Simulation summary

We ran DFT-HSE06 on Ti incorporated on the Ca sublattice (Ti_Ca) in cubic CaF2 (Fm-3m, no. 225) and found that its d_min(Ti–F), q = +2 is 1.88 angstrom, its off-center displacement of Ti (charge state +2) is 0.25 angstrom, its d_min(Ti–F), q = +1 is 2.13 angstrom, its off-center displacement of Ti (charge state +1) is 0.00 angstrom, its d_min(Ti–F), q = 0 is 2.29 angstrom and its off-center displacement of Ti (charge state 0) is 0.00 angstrom.
We ran DFT-r2SCAN on an interstitial Ti atom (Ti_i) in rhombohedral AlF3 and found that its d_min(Ti–F), q = +3 is 1.98 angstrom, its d_min(Ti–F), q = +2 is 2.11 angstrom, its d_min(Ti–F), q = +1 is 2.18 angstrom, its d_min(Ti–F), q = 0 is 2.17 angstrom, its d_min(Ti–F), q = -1 is 2.09 angstrom and its d_min(Ti–F), q = -2 is 2.09 angstrom.